Calculated properties

At the DFT (r2SCAN) level, Ge2 O6 Sn1 [P42/mnm, no. 136] shows a density ρ of 6.49 g/cm3, a ΔE vs. competing phases of 35 meV atom⁻¹ and a cohesion energy of 4.88 eV per atom.
According to hybrid DFT (HSE06), Al1 Na1 Te2 [I4/mcm, no. 140] has a calculated minimum vertical gap between the valence and conduction bands of 2.03 eV.